Computed values

## diffusion of subsurface O toward the Al-terminated θ-CuAl2(001) surface, 7 O adatoms per cell (9.6 nm⁻²), the most weakly bound one resurfacing from its preferred site at most 2.15 Å deep to its preferred surface site while the rest remain adsorbed
r2SCAN+rVV10 + harmonic transition-state theory on rescaled rev-vdW-DF2 geometries and vibrations results
remark: not checked against measurements; the layer reconstructs the surface, and other reconstructions may be lower; a host atom moved far off its site; a whole plane shifted sideways, so it may depend on the slab's size
log10 of the rate coefficient in 1/s at 200 °C: 3.5
log10 of the rate coefficient in 1/s at 300 °C: 5.2
log10 of the rate coefficient in 1/s at 400 °C: 6.4

## interstitial chlorine in amorphous InGaZnO4, at a site where it rests at charge -1 as a chloride ion, with Cl bonded to Zn at 2.39 Å, In at 2.70 Å, Zn at 2.71 Å, In at 2.83 Å, Fermi level at the conduction band minimum, against ½Cl2
HSE06 results
remark: a learned potential made the glass; not checked against measurements; one site in one model; includes a lasting rearrangement of the glass
charged-state formation energy (q = -1): -0.80 eV

## gas-phase dissociative ionization e⁻ + InCl(NMe2)2 → InCl(NMe2)⁺ (as loosely held pieces) + NMe2 + 2 e⁻
ωB97M-V//ωB97X-D3(BJ) results
remark: not checked against measurements
thermodynamic threshold (T = 0 K): 7.53 eV

## gaseous Ag(CNMe), name: (methyl isocyanide)silver
binary-encounter-Bethe (BEB) theory on Hartree-Fock orbitals with an ωB97M-V threshold results
remark: not checked against measurements; Hartree-Fock's electronic state may differ from DFT's
total ionization cross section at an incident electron energy of 8 eV: 1.31 Å²
total ionization cross section at an incident electron energy of 10 eV: 2.08 Å²
total ionization cross section at an incident electron energy of 12 eV: 2.60 Å²
total ionization cross section at an incident electron energy of 15 eV: 3.58 Å²
total ionization cross section at an incident electron energy of 20 eV: 5.60 Å²
total ionization cross section at an incident electron energy of 30 eV: 8.60 Å²

## GaN (P63mc), wurtzite structure, in uniaxial strain normal to (0001), lateral lattice held
RPBE results
σ_true at 1.2% tensile strain: 3.95 GPa
σ_true at 3% tensile strain: 9.54 GPa
σ_true at 6% tensile strain: 17.5 GPa
σ_true at 9% tensile strain: 23.2 GPa
σ_true at 12% tensile strain: 25.4 GPa
σ_true at 13.5% tensile strain: 25.0 GPa

## simulation model 2 of a non-crystalline HfO2 layer over non-crystalline SiO2, model's 53 O atoms bonded to three Hf in the amorphous HfO2 in a stack
PBEsol on HSE06 geometries results
remark: atoms' shifts narrowly missed their lab check; one small model of the interface
mean initial-state O 1s core-level shift (CLS), referenced to the average BE inside the a-HfO2: -0.11 eV
minimum O 1s binding-energy shift in the initial-state approximation, referenced to the mean line inside the amorphous HfO2 layer: -0.71 eV
maximum initial-state O 1s XPS chemical shift, measured from the mean peak position inside the amorphous HfO2: 0.77 eV

## wurtzite zinc oxide (P6_3mc), cadmium atom occupying a zinc lattice site, electrically neutral, 1x10^20 defects/cc
HSE06 (partly with r2SCAN force constants) + T-matrix and Boltzmann transport results
remark: the same calculation in r2SCAN missed its lab check
mode-averaged phonon-defect scattering rate at 1.5 THz with only the interatomic force constants (IFCs) perturbed: 0.86 ns⁻¹
mode-averaged phonon-defect scattering rate at 2 THz with only the interatomic force constants (IFCs) perturbed: 3.7 ns⁻¹
mode-averaged phonon-defect scattering rate at 3 THz with only the interatomic force constants (IFCs) perturbed: 33 ns⁻¹
mode-averaged phonon-defect scattering rate at 4 THz with only the interatomic force constants (IFCs) perturbed: 16 ns⁻¹

## polar orthorhombic (Pca21) Hf0.5Zr0.5O2 with Mn on 3.12% of the cation sites and compensating vacancies on 1.56% of the O sites, stress-free, one quasi-random Zr16Hf15MnO63 cell, lowest unconstrained path found for polarization reversal in 32 formula units
r2SCAN+rVV10 results
remark: not checked against measurements
polarization reversal barrier: 47.0 meV per formula unit